Computed values

* Ta5ZrC6 in C2/m, single phosphorus impurity atom: r2SCAN meta-GGA heat of solution of phosphorus on the carbon sublattice 1.38 eV, solution energy of P on the C site at saturation 2.64 eV, misfit volume of substitutional phosphorus on the carbon sublattice 10.4 Å^3
* InSc2Te4 in Cmcm: r2SCAN meta-GGA bulk modulus 44 GPa